First-principles data

crystal & symmetry & system & functional & result \\
\hline
Ga1 La5 Se4 & #87 & sulfur atom occupying a selenium lattice site, sublattice concentration 1/12 & r2SCAN & D(E) averaged from about 0.4 eV below to about 0.4 eV above EF 0.451 states/eV per atom \\
Sb3Se4 & R-3m & neutral Sb vacancy (site 1 of 2), 49-atom cell & LDA (VWN) & D(E) averaged from about 0.4 eV below to about 0.4 eV above EF 0.308 states/eV per atom \\
Mo11 W1 & #71 & neutral tungsten-on-molybdenum antisite defect (site 2 of 5), calculated in a cell of 24 atoms & optB88-vdW & D(E) averaged from about 0.4 eV below to about 0.4 eV above EF 0.673 states/eV per atom \\
Al1 Ge3 La2 Rh4 & #115 & neutral rhodium-on-germanium antisite defect (5-fold site), calculated in a cell of 30 atoms & r2SCAN & D(E) averaged from about 0.4 eV below to about 0.4 eV above EF 0.577 states/eV per atom \\
C1 Ge9 Si2 & #156 & bismuth atom occupying a silicon lattice site (site 2 of 2), sublattice concentration 1/6 & r2SCAN & D(E) averaged from about 0.4 eV below to about 0.4 eV above EF 0.126 states/eV per atom \\
As2 Cu1 Sb1 & #122 & bismuth atom occupying an antimony lattice site, sublattice concentration 1/8 & PBEsol & D(E) averaged from about 0.4 eV below to about 0.4 eV above EF 0.268 states/eV per atom \\
Al2 Rh1 Ru3 Ti2 & #25 & - & PBEsol & D(E) averaged from about 0.4 eV below to about 0.4 eV above EF 0.370 states/eV per atom \\
Ir10NiPd & I4/mmm & - & PBEsol & D(E) averaged from about 0.4 eV below to about 0.4 eV above EF 1.095 states/eV per atom; mixing energy relative to Ir5Ni and Ir5Pd in the P4/mmm structure 10.54 meV per atom \\